First-principles data

ωB97M-V/SMD//B3LYP-D4 predicts that oxidation of the Si-Si bond of SiF3-SiH3 (Si cluster model) by H2O2(aq) with F⁻(aq) (nonconcerted oxidation, 3 additional explicit H₂O, 1 M preformed etchant complex) (remark: this method missed its lab check; the change with temperature is unreliable) has an activation free energy at 80 °C (largest rise from the reactants or any earlier minimum) of 64.9 kJ mol⁻¹ and a per-bond log10 TST rate (rate in s⁻¹) for 1 M preassociated etchant at T = 80 °C of 3.3.
ωB97M-V/SMD//B3LYP-D4 predicts that the aqueous cleavage of the Ge-O bond of Ge(GeH3)2(OH)-OGeH3 (a cluster model of germanium's native oxide) by HF with H3O⁺ (3 further explicit waters, etchant at 1 mol/L, its parts already together, direct path with no adduct) (remark: this method missed its lab check; the change with temperature is unreliable; a lower path may exist) has a maximum Gibbs energy rise from the reactants or any on- or off-path minimum to a later transition state at 80 °C of 23.9 kJ mol⁻¹ and a per-bond log10 TST rate (rate in s⁻¹) for 1 M preassociated etchant at T = 80 °C of 9.3.
ωB97M-V/SMD//B3LYP-D4 predicts that the aqueous cleavage of the Zn-O bond of Zn(OH)(H2O)2-OZn(OH)(H2O)2 (a cluster model of an oxide of In, Ga, Zn or Sn, such as IGZO or ITO) by Cl⁻ (3 further explicit waters, etchant at 1 mol/L, a path on which the metal first binds the new group) (remark: this method missed its lab check; the change with temperature is unreliable; the metal has fewer neighbors than in many solids, so may react far more easily than its film; the metal may hold too few waters; ωB97M-V's barriers on metals are below measured ones; forms with a further bridge, which can be much lower, were left out) has an activation free energy at 80 °C (largest rise from the reactants or any earlier minimum) of 41.9 kJ mol⁻¹ and a common logarithm of the transition-state theory (TST) rate per bond per second in 1 molar etchant at 80 °C of 6.7.
ωB97M-V/SMD//B3LYP-D4 gives the wet-etch reaction in which aqueous OH⁻ breaks the Ge-Ge bond of germanium modeled as a GeH2(GeH3)-GeH3 cluster (1 M etchant, no further explicit water, associative path) (remark: this method missed its lab check; the change with temperature is unreliable; with so few waters the barrier may be far off; ωB97M-V's barriers for Ge and SiGe are far above those from measured etch rates) an activation free energy at 80 °C (largest rise from the reactants or any earlier minimum) of 77.8 kJ mol⁻¹ and a common logarithm of the transition-state theory (TST) rate per bond per second in 1 molar etchant at 80 °C of 1.4.
ωB97M-V/SMD//B3LYP-D4 predicts that the aqueous cleavage of the Si-Si bond of Si(OH)3-Si(SiH3)(GeH3)2 (a cluster model of SiGe) by water (3 further explicit waters, in pure water, associative path) (remark: this method missed its lab check; the change with temperature is unreliable) has an activation free energy at 80 °C (largest rise from the reactants or any earlier minimum) of 94.4 kJ mol⁻¹, a per-bond log10 TST rate (rate in s⁻¹) in water alone at T = 80 °C of -1.1, an activation free energy at 160 °C (largest rise from the reactants or any earlier minimum) of 110.0 kJ mol⁻¹ and a per-bond log10 TST rate (rate in s⁻¹) in water alone at T = 160 °C of -0.3.
ωB97M-V/SMD//B3LYP-D4 predicts that the aqueous oxidation of the Si-Si bond of Si(OH)F-Si on an edge of a ten-atom cage cut from silicon and capped with H, as on a (100) face (a cluster model of silicon) by H2O2 with HF (3 further explicit waters, etchant at 1 mol/L, its parts already together, multistep oxidation) (remark: this method missed its lab check; the change with temperature is unreliable) has an activation free energy at 80 °C (largest rise from the reactants or any earlier minimum) of 74.7 kJ mol⁻¹ and a per-bond log10 TST rate (rate in s⁻¹) for 1 M preassociated etchant at T = 80 °C of 1.8.
ωB97M-V/SMD//B3LYP-D4 gives NH2O⁻-induced Si–Si bond breaking in water at a SiH(OH)-Si edge position of the H-passivated Si10 cage mimicking Si(100) (3 additional explicit H₂O, etchant at 1 mol L⁻¹, associative reaction path) (remark: this method missed its lab check; the change with temperature is unreliable) an activation free energy at 80 °C (largest rise from the reactants or any earlier minimum) of 43.3 kJ mol⁻¹ and a common logarithm of the transition-state theory (TST) rate per bond per second in 1 molar etchant at 80 °C of 6.5.
ωB97M-V/SMD//B3LYP-D4 gives the aqueous reaction Si(NH2)2F-NHSiH3 + HF2⁻ (Si–N scission, SiN_x cluster model) (6 additional explicit H₂O, etchant at 1 mol L⁻¹, associative reaction path) (remark: this method missed its lab check; the change with temperature is unreliable; probably overstates the barrier, as another protonated group would leave first; another path, with a much lower barrier, may be taken instead; ωB97M-V's Si-N barriers are far below those from measured etch rates) a maximum Gibbs energy rise from the reactants or any on- or off-path minimum to a later transition state at 80 °C of 57.9 kJ mol⁻¹.
ωB97M-V/SMD//B3LYP-D4 gives water-induced Ge–Si bond scission in aqueous GeH2(SiH3)-SiH3 (a molecular model of SiGe) (neat H₂O, direct path not via an adduct, 2 added explicit H₂O) (remark: this method missed its lab check; the change with temperature is unreliable; ωB97M-V's barriers for Ge and SiGe are far above those from measured etch rates) an activation free energy at 80 °C (largest rise from the reactants or any earlier minimum) of 218.2 kJ mol⁻¹, a per-bond log10 TST rate (rate in s⁻¹) in water alone at T = 80 °C of -19.4, an activation free energy at 160 °C (largest rise from the reactants or any earlier minimum) of 230.5 kJ mol⁻¹ and a per-bond log10 TST rate (rate in s⁻¹) in water alone at T = 160 °C of -14.8.
ωB97M-V/SMD//B3LYP-D4 predicts that the aqueous cleavage of the Si-Si bond of Si(SiH3)F2-SiH3 (a cluster model of silicon) by water (no further explicit waters, etchant at 1 mol/L, direct path with no adduct) (remark: this method missed its lab check; the change with temperature is unreliable) has an activation free energy at 80 °C (largest rise from the reactants or any earlier minimum) of 142.9 kJ mol⁻¹, a per-bond log10 TST rate (rate in s⁻¹) in water alone at T = 80 °C of -8.3, an activation free energy at 160 °C (largest rise from the reactants or any earlier minimum) of 150.2 kJ mol⁻¹ and a per-bond log10 TST rate (rate in s⁻¹) in water alone at T = 160 °C of -5.2.
ωB97M-V/SMD//B3LYP-D4 gives aqueous cleavage of the Ge-O bond in Ge(GeH3)(OH)2-OGeH3 (cluster model of germanium's native oxide) by H3PO4 (3 additional explicit H₂O, etchant at 1 mol L⁻¹, associative reaction path) (remark: this method missed its lab check; the change with temperature is unreliable) an activation free energy at 80 °C (largest rise from the reactants or any earlier minimum) of 60.4 kJ mol⁻¹, a common logarithm of the transition-state theory (TST) rate per bond per second in 1 molar etchant at 80 °C of 3.9, an activation free energy at 160 °C (largest rise from the reactants or any earlier minimum) of 78.9 kJ mol⁻¹ and a common logarithm of the transition-state theory (TST) rate per bond per second in 1 molar etchant at 160 °C of 3.4.
ωB97M-V/SMD//B3LYP-D4 gives Si–O bond cleavage in Si(OSiH3)(OH)2-OSiH3 (a cluster model of SiO2) by H3PO4 in aqueous solution (microsolvated with 1 extra H2O, 1 mol·L⁻¹ etchant, associative (via adduct)) (remark: this method missed its lab check; the change with temperature is unreliable) an activation free energy at 80 °C (largest rise from the reactants or any earlier minimum) of 94.7 kJ mol⁻¹, a common logarithm of the transition-state theory (TST) rate per bond per second in 1 molar etchant at 80 °C of -1.1, an activation free energy at 160 °C (largest rise from the reactants or any earlier minimum) of 113.0 kJ mol⁻¹ and a common logarithm of the transition-state theory (TST) rate per bond per second in 1 molar etchant at 160 °C of -0.7.
ωB97M-V/SMD//B3LYP-D4 predicts that the aqueous cleavage of the Zr-O bond of Zr(OH)3-OZr(OH)3 (a cluster model of ZrO2) by F⁻ (2 further explicit waters, etchant at 1 mol/L, a path on which the metal first binds the new group) (remark: this method missed its lab check; the change with temperature is unreliable; the metal has fewer neighbors than in many solids, so may react far more easily than its film; the metal may hold too few waters; ωB97M-V's barriers on metals are below measured ones; forms with a further bridge, which can be much lower, were left out) has an activation free energy at 80 °C (largest rise from the reactants or any earlier minimum) of 55.2 kJ mol⁻¹ and a common logarithm of the transition-state theory (TST) rate per bond per second in 1 molar etchant at 80 °C of 4.7.
ωB97M-V/SMD//B3LYP-D4 predicts that the aqueous cleavage of the Si-N bond of Si(SiH3)2(NH2)-NHSiH3 (a cluster model of silicon-rich nitride) by water (3 further explicit waters, in pure water, associative path) (remark: this method missed its lab check; the change with temperature is unreliable; ωB97M-V's Si-N barriers are far below those from measured etch rates) has an activation free energy at 80 °C (largest rise from the reactants or any earlier minimum) of 87.5 kJ mol⁻¹, a per-bond log10 TST rate (rate in s⁻¹) in water alone at T = 80 °C of -0.1, an activation free energy at 160 °C (largest rise from the reactants or any earlier minimum) of 101.9 kJ mol⁻¹ and a per-bond log10 TST rate (rate in s⁻¹) in water alone at T = 160 °C of 0.7.
ωB97M-V/SMD//B3LYP-D4 gives the aqueous cleavage of the Si-O bond of Si(OH)2F-OSiH3 (a cluster model of SiO2) by HF2⁻ (4 further explicit waters, etchant at 1 mol/L, associative path) (remark: this method missed its lab check; the change with temperature is unreliable) an activation free energy at 80 °C (largest rise from the reactants or any earlier minimum) of 39.2 kJ mol⁻¹ and a common logarithm of the transition-state theory (TST) rate per bond per second in 1 molar etchant at 80 °C of 7.1.
ωB97M-V/SMD//B3LYP-D4 gives Si–O bond cleavage in Si(OSiH3)(OH)2-OSiH3 (a cluster model of SiO2) by OH⁻ in aqueous solution (6 additional explicit H₂O, etchant at 1 mol L⁻¹, associative reaction path) (remark: this method missed its lab check; the change with temperature is unreliable) an activation free energy at 80 °C (largest rise from the reactants or any earlier minimum) of 67.7 kJ mol⁻¹ and a common logarithm of the transition-state theory (TST) rate per bond per second in 1 molar etchant at 80 °C of 2.9.
ωB97M-V/SMD//B3LYP-D4 predicts that the aqueous cleavage of the Si-H bond of Si(SiH3)(OH)2-H (a cluster model of silicon) by water (helped by H3PO4) (3 further explicit waters, etchant at 1 mol/L, associative path) (remark: this method missed its lab check; the change with temperature is unreliable) has an activation free energy at 80 °C (largest rise from the reactants or any earlier minimum) of 105.1 kJ mol⁻¹, a common logarithm of the transition-state theory (TST) rate per bond per second in 1 molar etchant at 80 °C of -2.7, an activation free energy at 160 °C (largest rise from the reactants or any earlier minimum) of 120.7 kJ mol⁻¹ and a common logarithm of the transition-state theory (TST) rate per bond per second in 1 molar etchant at 160 °C of -1.6.
ωB97M-V/SMD//B3LYP-D4 gives the Si–O bond-breaking reaction of Si(OH)3-OTi(OH)3 (a molecular model of titanium silicate) with HF and H3O⁺ acting together in water (3 more waters included explicitly, 1 mol dm⁻³ etchant with its components already associated, proceeds associatively) (remark: this method missed its lab check; the change with temperature is unreliable; the metal has fewer neighbors than in many solids, so may react far more easily than its film; the metal may hold too few waters; forms with a further bridge, which can be much lower, were left out) an activation free energy at 80 °C (largest rise from the reactants or any earlier minimum) of 30.7 kJ mol⁻¹ and a per-bond log10 TST rate (rate in s⁻¹) for 1 M preassociated etchant at T = 80 °C of 8.3.